Q: What does LAK ΔSCF on r²SCAN geometries give for an O atom (neighbours Ga at 1.85 Å (which has 4 O), Zn at 2.02 Å (4 O), Zn at 2.03 Å (4 O), Zn at 2.20 Å (4 O); 2.89 Å from the defect) at an O vacancy (charge 0; the missing O was bonded to 2 Ga and 1 Zn; nearest metals Ga at 1.5 Å, Ga at 1.6 Å, Zn at 2.0 Å, Zn at 2.7 Å and Zn at 3.6 Å) in amorphous gallium-zinc oxide (1:2 Ga:Zn) (remark: not checked against measurements; a learned potential made the glass)?
A: The O 1s XPS binding energy shift vs. the mean over O atoms in the defect-free film is 0.09 eV.

Q: What does r²SCAN molecular dynamics give for a recoiling Ge atom in Ge (Fd-3m) (bonded to 4 Ge, 144-atom cell at 0 K, kicked along [-1 0.19 0], 47° from pointing at a bonded neighbour, on a line that passes 1.5 Å from the Ge atom 4.5 Å ahead)?
A: The maximum kinetic energy of any atom other than the PKA at a recoil energy of 18.8 eV is 2.9 eV and the maximum kinetic energy of any atom other than the PKA at a recoil energy of 20.6 eV is 3.3 eV.

Task: estimate the r²SCAN + Boltzmann transport with a constant mean free path result for bcc V (at the r2SCAN equilibrium geometry) (remark: not checked against measurements).
Answer: relative resistivity change in a transverse magnetic field (orbital effect, averaged over three axes, B times mean free path of 100 T nm) 0.15 %, relative resistivity change in a transverse magnetic field (orbital effect, averaged over three axes, B times mean free path of 1000 T nm) 8.2 %, longitudinal Lorentz-force magnetoresistance Δρ/ρ_0 (three-axis mean, B × mean free path = 100 T nm) 0.067 % and longitudinal Lorentz-force magnetoresistance Δρ/ρ_0 (three-axis mean, B × mean free path = 1000 T nm) 2.5 %

Task: estimate the scalar-relativistic r²SCAN result for a system of two uncharged Ge atoms in free space (lowest-energy spin-unrestricted solution found).
Answer: N↑ − N↓ at 1.2 Å separation 0.00, N↑ − N↓ at 1.3 Å separation 0.00, N↑ − N↓ at 1.4 Å separation 0.00, N↑ − N↓ at 1.5 Å separation 0.00, N↑ − N↓ at 1.6 Å separation 0.00 and N↑ − N↓ at 1.8 Å separation 2